Computed values

Formula	Space group	Case	Method	Remark	ΔE_sub [eV]
orthorhombic ordered PtGe₀.₅Si₀.₅	Pmc2₁	iron-on-platinum substitution (FePt) (next to 4 Ge, 4 Pt and 2 Si), 1 in every 16 substituted	PET-OMat-S (machine-learned potential)	-	0.56
In2GaAs3	P3m1	Cd substituting for In (site 1 of 2), 1 in 8	PET-OMat-S (machine-learned potential)	-	0.61
trigonal ordered Ga₀.₇₅Al₀.₂₅Sb	P3m1	germanium-on-antimony substitution (GeSb) (site 1 of 4), 1 in every 16 substituted	MACE-MPA-0 (machine-learned potential)	-	0.50
cubic MnCoAlSi	F4̄3m	germanium-on-silicon substitution (GeSi), 1 in every 8 substituted	MACE-MPA-0 (machine-learned potential)	-	0.95
MgZnO2	R-3m	Al substituting for Zn, 1 in 8	LDA	doubtful: it includes the strain energy of another functional's geometry	-1.71
monoclinic ordered Hf₀.₁₂₅Ti₀.₈₇₅Si	Pm	zirconium-on-titanium substitution (ZrTi) (site 7 of 7), 1 in every 14 substituted	r2SCAN+D3(BJ)	doubtful: it includes the strain energy of another functional's geometry	-0.09
Y2TaNbO8	C2	Hf substituting for Y (site 2 of 2), 1 in 4	LDA	doubtful: it includes the strain energy of another functional's geometry	1.89
monoclinic InGa₂Al₃P₆	Pm	zinc-on-gallium substitution (ZnGa) (site 2 of 2), 1 in every 4 substituted	PBE+D3(BJ)	doubtful: it includes the strain energy of another functional's geometry	1.09